formula	symmetry	functional	result
CuFeSb2	P-3m1, No. 164	DFT (r2SCAN)	interband part of Im ε(ω) at a photon energy of 3 eV 13; interband part of Im ε(ω) at a photon energy of 5 eV 7.4
VCrNaF6	P-31c, No. 163	r²SCAN+U	magnetisation μ0M 0.61 T
NiLiP4O12	Cc, No. 9	r²SCAN+U	magnetic moment per atom 0.0 μB per atom
RhMg4Sc5	P4/mmm, No. 123	DFT (r2SCAN)	interband part of Im ε(ω) at a photon energy of 3 eV 8.7; interband part of Im ε(ω) at a photon energy of 5 eV 7.4